First-principles data

ordered AlSe0.25S0.75 (P-3m1) (P-3m1 order with 17% unlike pairs) was studied in RPBE+D3, where its calculated band gap equals 1.38 eV.
Within r²SCAN, wurtzite GaSb (+1% biaxial strain in the (0001) plane) is found to have a lowest optical phonon at the zone centre (negative if imaginary) of 42.41 cm⁻¹.
Within GGA-PBEsol, ordered PtPdGe0.5Si1.5 (Pm) (+1% biaxial strain in the (001) plane) is found to have a longest distance from Pt to its first shell of neighbours of 3.010 Å and a strain normal to the (001) plane of -1.010 %.
Within r2SCAN+D3(BJ), NbMoReWS8 (Pmm2) (+2% biaxial strain in the (010) plane) is found to have a longest distance from W to its first shell of neighbours of 2.426 Å and a strain normal to the (010) plane of -0.223 %.